Simulation summary

a single Mo adatom on bare GaAs(110) by PBEsol (remark: the same calculation in r2SCAN+rVV10 missed its lab check on metal adatoms; a lower site may have been missed; it lies within the top layers, so is no ordinary adatom; functionals disagree on its spin) → atomic adsorption energy with respect to the isolated atom (negative means binding) -3.805 eV
Cl_O in amorphous In-Ga-Zn-O (In:Ga:Zn = 10:1:1), charge +1, as a chloride ion, with Cl bonded to In at 2.48 Å, In at 2.54 Å, In at 2.55 Å, In at 2.57 Å by r2SCAN (remark: a learned potential made the glass) → largest harmonic vibrational wavenumber with only the defect atoms free to move 291 cm-1, AIM charge q(Cl) of that atom -0.64 e
orthorhombic Al6Re [Cmcm], vacant Al site, the 8f Al site by LAK + defect scattering theory (remark: not checked against measurements; only the initial slope, as a whole at.% may add far less; may not be converged with the cell's size) → Tr(Δρ0)/(3c) (c → 0) 40.7 μΩ cm per at.%
pair of neutral Li and Mn atoms in vacuum, spin-polarized (unrestricted), lowest state found by scalar-relativistic MP2 (remark: less sure, as one determinant describes the pair poorly; unlike r2SCAN's) → N↑ − N↓ at 1.3 Å separation 2
surface step MoCl4* + H* ⟶ MoCl3* + HCl* on Mo3Si(110) terminated by Si by RPBE//rev-vdW-DF2 (remark: this method puts whole depositions too far uphill) → ΔrE for separately adsorbed species 0.29 eV
aqueous cleavage of the Ge-O bond of GeH(GeH3)2-OH (a cluster model of germanium) by HF2⁻, with 3 extra explicit water molecules and 1 M etchant, via an associative route other than the lowest route identified by ωB97M-V/C-PCM//B3LYP-D4 (remark: this method missed its lab check; rough, as a constrained structure stands in for a saddle) → overall free-energy barrier ΔG‡ (25 °C, largest climb from the reactants or any earlier minimum) 64.4 kJ/mol
hexagonal Hf5GaSn3 [P63/mcm], DFT-r2SCAN optimised crystal structure by HSE06 + Boltzmann transport with a constant mean free path (remark: not checked against measurements) → orbital magnetoresistance with the field perpendicular to the current (three-axis average, field × mean free path = 100 T nm) 3.9 %, orbital magnetoresistance with the field perpendicular to the current (three-axis average, field × mean free path = 1000 T nm) 73 %, longitudinal orbital MR (three-axis average, field × mean free path = 100 T nm) 1.4 %, longitudinal orbital MR (three-axis average, field × mean free path = 1000 T nm) 20 %
wurtzite GaN co-doped with Ca (25% of cation sites) and Ti (25% of cation sites), fully relaxed Ga24Ca12Ti12N48 supercell, one special quasi-random structure by PBEsol (remark: not checked against measurements) → static dielectric constant perpendicular to c at fixed strain 12.89, κ33 (static, fixed strain) 15.16
As on the Si site at the (113) twin boundary in C54 TiSi2, area per solute 0.72 nm², axis convention a < b < c by RPBE (remark: not checked against measurements) → energy of the solute at its most stable segregation site minus that on a substitutional site in bulk TiSi2 -0.21 eV
rutile (TiO2), Mo incorporated on the Ti sublattice by r2SCAN with HSE06 band edges (remark: such peaks were too low in GaN) → luminescence peak if a centre of charge +1 captures a hole radiatively 1.29 eV
β-Si3N4 [P63/m], Zn incorporated on the Si sublattice, lowest formation energy configuration for each q by DD-r2SCAN (remark: not checked against measurements) → acceptor level (−/0) above Ev 1.22 eV, pressure derivative of the (0/-1) level position above the valence-band maximum -2 meV/GPa, d(EC − ET)/dp, 0/-1 level 16 meV/GPa
aqueous reaction HF + H4O6Si4 (SMILES O1[SiH]2O[SiH]3O[SiH]1O[SiH](O2)O3) → H5FO6Si4 (SMILES O[SiH]1O[SiH]2O[SiH](F)O[SiH](O1)O2), 1 M undissociated species in pure water, implicit solvent only by LC-ωPBE-D3(BJ)/SMD//B3LYP-D4 (remark: checked against only a few measurements; the continuum hydrates HF too weakly) → reaction free energy at 25 °C -77.7 kJ/mol
wurtzite GaN [P63mc], B on Ga's site next to a vacancy of Ga, charge -1, spin 1, about C1 symmetry, nucleus: N with 1 B at 1.60 Å and 2 Ga at 1.99 to 2.00 Å, with the most spin by DD-PBE0 on HSE06 geometries → isotropic hyperfine parameter A_iso of ¹⁴N 16.7 MHz, ¹⁴N anisotropic hyperfine constant b (A∥ = a + 2b) 19.3 MHz, e²Qq/h (¹⁴N) 3.57 MHz, spin density integrated over the atom's Voronoi cell 0.823 electrons
O substituting for N in a TiN(001)/monoclinic HfO2(010)/TiN(001) stack, at interface 1, in the electrode monolayer next to the oxide, with 5 Ti–defect bonds, 9.4×10¹³ cm⁻² by PBEsol (remark: one site in one model; only its sign was checked against measurements) → ΔΦB,n (> 0 when the effective work function increases) -0.06 eV
the reaction RhH(PF3)2* → RhH(PF3)* + PF3* on Al/Rh-terminated RhAl(110) by harmonic transition-state theory on rev-vdW-DF2 (remark: this method missed its lab check on barriers; no saddle, as the path falls straight to the products) → log10(kf/s⁻¹) at 200 °C 6.6, log10(kf/s⁻¹) at 300 °C 7.8, log10(kf/s⁻¹) at 400 °C 8.6, log10 of the reverse rate constant in s⁻¹ at 300 °C, per site at unit coverages 3.9
NH2/H-terminated Si(100)-(2×1) (one of each per dimer, all NH2 on the same side of the dimer row), band of the antisymmetric N-H stretch of NH2 bonded to Si (one mode per cell) at the reacting site after the step N-H* + SiMe3(NMe2) → N-SiMe3* + HNMe2, cell covering 1.2 square nanometres by r2SCAN+rVV10 (remark: not checked against measurements; this method's intensities are noisy on Si and Ge, and weak ones by twofold or more; the product may have lower forms) → IR intensity per cell with the field normal to the surface 2.2 km/mol